Calculated properties

CaZr2Ir2 (space group I4/mmm), +1.5% biaxial strain in the (001) plane by mBEEF -> calculated band gap 0.00 eV
AuAlS2 (space group R-3m) by PBEsol -> mean electron mass 0.30 m_e
MgAgF4 (space group P21/c) by HSE06 -> lowest optical phonon at the zone centre (negative if imaginary) -378.8 cm⁻¹
Al2TaC3 (space group P-3m1), -1% biaxial strain in the (10-10) plane by PBEsol -> lattice constant c 7.421 Å, density 7.471 g/cm³, mean distance to the nearest neighbour 2.141 Å, shortest distance from Al to its first shell of neighbours 2.121 Å, longest distance from Al to its first shell of neighbours 2.200 Å, strain normal to the (10-10) plane 0.662 %